Simulation summary

Task: estimate the LDA result for the Bi2O2Se (101) surface (I4/mmm) (slab thickness = 3.7 Å).
Answer: average nearest-neighbour interatomic distance 2.265 Å, slab thickness d between the centres of the outermost atoms 1.928 Å and minimum atomic pair distance r_min 2.104 Å

Q: What does PBEsol give for a (001) film of PbSe (about 9 Å thick, with Sr for the outermost Pb)?
A: The average nearest-neighbour interatomic distance is 3.041 Å, the height difference Δz between the highest and lowest atoms is 6.237 Å and the distance from a substituted site to the nearest host atom in the film is 2.995 Å.

Q: What does PBE give for the (100) surface of Sr2ZrTiO6 (I4/m) (11.4 Å film)?
A: The average nearest-neighbour interatomic distance is 2.057 Å, the slab thickness d between the centres of the outermost atoms is 10.53 Å and the minimum atomic pair distance r_min is 1.772 Å.

Q: What does PBEsol give for the AgGaO2 (11-20) surface (P3m1) (slab thickness = 4.7 Å)?
A: The average nearest-neighbour interatomic distance is 1.917 Å, the slab thickness d between the centres of the outermost atoms is 4.076 Å and the minimum atomic pair distance r_min is 1.774 Å.

Task: estimate the PBE result for the (110) surface of BaFe2S3 (Cmcm) (20.3 Å film) (remark: doubtful).
Answer: average nearest-neighbour interatomic distance 2.330 Å, slab thickness d between the centres of the outermost atoms 18.98 Å and minimum atomic pair distance r_min 2.142 Å

Task: estimate the LDA result for the monoclinic LaTaO4 (001) surface (slab thickness = 7.6 Å).
Answer: average nearest-neighbour interatomic distance 1.968 Å, slab thickness d between the centres of the outermost atoms 6.864 Å and minimum atomic pair distance r_min 1.834 Å

Q: What does PBE+D3(BJ) give for a sheet of In2SeS (Cm) (1 layer)?
A: The average nearest-neighbour interatomic distance is 2.579 Å, the height difference Δz between the highest and lowest atoms is 5.516 Å, the unit-cell parameter a is 3.953 Å and the b is 20.49 Å.

Q: What does PBEsol give for the rock-salt CsCl (110) surface (slab thickness = 4.9 Å)?
A: The average nearest-neighbour interatomic distance is 3.247 Å, the slab thickness d between the centres of the outermost atoms is 2.240 Å and the minimum atomic pair distance r_min is 3.247 Å.

Task: estimate the PBEsol result for the Ti4CN (100) surface (I-4m2) (slab thickness = 6.2 Å).
Answer: average nearest-neighbour interatomic distance 2.032 Å, slab thickness d between the centres of the outermost atoms 4.387 Å and minimum atomic pair distance r_min 1.976 Å

Q: What does PBE give for the α-Bi (11-20) surface (slab thickness = 9.2 Å)?
A: The average nearest-neighbour interatomic distance is 3.070 Å, the slab thickness d between the centres of the outermost atoms is 6.720 Å and the minimum atomic pair distance r_min is 3.070 Å.

Task: estimate the PBEsol result for the (11-20) surface of MgZnSSe (P3m1) (4.0 Å film).
Answer: average nearest-neighbour interatomic distance 2.316 Å, slab thickness d between the centres of the outermost atoms 2.659 Å and minimum atomic pair distance r_min 2.249 Å

Task: estimate the PBE result for the beta-tin Si (110) surface (I41/amd) (slab thickness = 11.9 Å).
Answer: average nearest-neighbour interatomic distance 2.458 Å, slab thickness d between the centres of the outermost atoms 10.12 Å and minimum atomic pair distance r_min 2.433 Å